With DFT (r2SCAN), we obtain for Os on InGaP2(001) an areal energy density of the interface of 1.51 J/m².
Calculations on an ErBi/diamond(110) Schottky contact with DFT (r2SCAN) yield an areal energy density of the interface of 4.40 J/m².